Simulation summary

Calculations on NiSi2 (Fm-3m) (fluorite structure, (001)[110] shear, other stress components relaxed) with r²SCAN yield a shear modulus (at small strain) of 102 GPa.
With r²SCAN, we obtain for AlTi (P4/mmm) (L1₀ structure, shear on the (001) plane in the [110] direction, all other stress components relaxed) a shear modulus (at small strain) of 124 GPa.
With r²SCAN, we obtain for HfSi2 (Cmcm) (C49 structure, axes c < a < b, in shear on (100) along [001], other stresses relaxed) a shear modulus (at small strain) of 129 GPa.
With r²SCAN, we obtain for HfO2 (Pca21) (polar o-phase (b < c < a setting), (001)[010] shear, remaining stresses relaxed) a shear modulus (at small strain) of 100 GPa.
Calculations on Os (P63/mmc) (in shear on (0001) along [1-100], other stresses relaxed) with r²SCAN yield a shear modulus (at small strain) of 277 GPa.